monoclinic HfO2 (P21/c), Sc–vacancy defect pair (Sc_Hf–V_O), charge 0, spin 1/2, on the O site with 3 Hf at a mean 2.08 Å, about C1 symmetry, nucleus: Hf with 7 O at 2.05 to 2.25 Å, 3.38 Å from the atom with the most spin by DD-PBE0 on HSE06 geometries => net spin on the atom (in its Voronoi cell) 0.005 electrons
4H-SiC (P63mc), Hg at the Si position (Hg_Si), 4H polytype, charge -1, spin 1/2, on the hexagonal site of Si, about C1 symmetry, nucleus: Si with 4 C at 1.84 to 1.90 Å, 1.84 Å from the atom with the most spin, mean of 2 alike by DD-PBE0 on HSE06 geometries => net spin on the atom (in its Voronoi cell) 0.003 electrons